Simulation summary

## silver gallium ditelluride (space group I-42d, tetragonal), Fe<sub>Ag</sub>, 1 of 8 replaced
r²SCAN results
lattice parameter a: 6.322 Å
cell length c: 12.17 Å
avg. dopant–NN distance (4 neighbors): 2.646 Å
per-atom volume change ΔV/V<sub>0</sub>: -0.997 %

## In6TiGa11Sb18 (space group P1)
HSE results
lattice parameter a: 9.924 Å
lattice parameter b: 9.926 Å
cell length c: 12.62 Å

## Al1 C3 Nb4 (space group P6<sub>3</sub>/mmc, hexagonal), Li<sub>Nb</sub> (3-fold site), doped with 4.17% lithium
r²SCAN results
lattice parameter a: 3.137 Å
cell length c: 24.30 Å
avg. dopant–NN distance (3 neighbors): 2.175 Å
per-atom volume change ΔV/V<sub>0</sub>: -0.142 %

## V3Co (space group Pm-3n), Zn substituting for V, 1 in 24
r²SCAN results
lattice parameter a: 4.616 Å
avg. dopant–NN distance (14 neighbors): 2.688 Å
per-atom volume change ΔV/V<sub>0</sub>: -0.009 %